DFT results

DFT (PBEsol) predicts that SnPbSeTe in P2₁/m, #11 (-1.2% biaxial strain parallel to (100)) has a volume of 29.2 Å³/atom. MACE-MPA-0 (machine-learned potential) gives Zn₂Ge₂AsP₃ in C2, #5 a volume of 21.2 Å³/atom. r2SCAN meta-GGA gives RuAl₂B₆ in R3̄m, #166 (R3̄m-type order, 67% pairs of dissimilar atoms) a volume of 8.5 Å³/atom. DFT (PBE) predicts that NiCuAl in I4mm, #107 (+1% biaxial strain parallel to (100)) has a volume of 12.2 Å³/atom. rigid-ion Morse (force field) predicts that Ba₃Ti₂SnO₉ in Cmmm, #65 (+2% biaxial strain parallel to (001)) has a volume of 13.5 Å³/atom. GFN1-xTB (tight binding) gives Si₅CGe₄ in Imm2, #44 (+0.5% biaxial strain parallel to (001)) a volume of 20.2 Å³/atom. DFT (PBE) predicts that Ga₅AlSb₆ in P3m1, #156 (under 6 GPa pressure) has a volume of 27.1 Å³/atom. PET-OMAD-S (machine-learned potential) gives Al₃Fe in Pm3̄m, #221 (-1.2% biaxial strain parallel to (110)) a volume of 13.1 Å³/atom. MACE-MPA-0 (machine-learned potential) predicts that Co₄NiSi₁₀ in I4/m, #87 has a volume of 13.0 Å³/atom. GFN1-xTB (tight binding) predicts that Si2CGe in P-4m2 (-3% uniaxial strain along [100]) has a volume of 16.1 Å³/atom. CHGNet 0.3.0 (machine-learned potential) predicts that CsLaNF in R3m, #160 (uniaxially strained by +3% along [112̄0]) has a volume of 23.4 Å³/atom. PET-MAD-S 1.6 (machine-learned potential) predicts that Ta₃Nb₃Ga₂ in Pmm2, #25 has a volume of 17.3 Å³/atom.